DFT results

[ωB97M-V//ωB97X-D3(BJ)] gas-phase dissociation CoCp(N2)⁻ → Co(N2) + Cp⁻ (remark: not checked against measurements; spin-contaminated; a ground state's spin is unsure): E_diss at 0 K = 2.26 eV